DFT results

## TiNiPt5 [P4/mmm]
DFT (PBEsol) results
formation energy per atom: -0.3 eV/atom

## WCo2Cu [#139]
r2SCAN+rVV10 results
formation energy per atom: 0.2 eV/atom

## ZrTiC [#59]
HSE06 hybrid DFT results
remark: doubtful: it includes the strain energy of another functional's geometry
formation energy per atom: -0.7 eV/atom

## Ti2NbIn [#123]
r2SCAN+D3(BJ)-ATM results
formation energy per atom: -0.2 eV/atom

## Ca2La2Zn [#63]
HSE06 hybrid DFT results
formation energy per atom: -0.1 eV/atom

## BaCu2InS4 [#121]
HSE06 hybrid DFT results
remark: doubtful: it includes the strain energy of another functional's geometry
formation energy per atom: -0.9 eV/atom

## ordered ZrSe0.5S0.5 [#74]
DFT (PBEsol) results
formation energy per atom: -1.4 eV/atom

## BaH2CdO2Cl2 [#156]
DFT (PBEsol) results
formation energy per atom: -1.6 eV/atom

## YCoBN [#129]
MS1 results
formation energy per atom: -1.1 eV/atom

## LaAu4Sn [#191]
HSE06 hybrid DFT results
formation energy per atom: -0.5 eV/atom

## Hf2ZrVZn2Ga2 [C222]
WC results
remark: doubtful: it includes the strain energy of another functional's geometry
formation energy per atom: -0.3 eV/atom

## VCr3 [Fm-3m]
DFT (PBEsol) results
formation energy per atom: -0.1 eV/atom

## InAuCu2Sn8 [#139]
r2SCAN+rVV10 results
formation energy per atom: 0.1 eV/atom

## GaSe [P63/mmc], started as NiAs type
HSE06+D3(BJ) results
remark: doubtful: it includes the strain energy of another functional's geometry
formation energy per atom: -0.4 eV/atom
measured: GaSe (phase not stated): formation enthalpy = -35 kcal/mol, or -0.759 eV/atom (298 K, combustion calorimetry)

## BeF2 [#122]
SevenNet-l3i5 (machine-learned potential) results
formation energy per atom: -3.3 eV/atom
measured: BeF2 (phase not stated): formation enthalpy = -3.548 eV/atom (298 K)

## NbWAu2 [#47]
OFR2 results
formation energy per atom: 0.2 eV/atom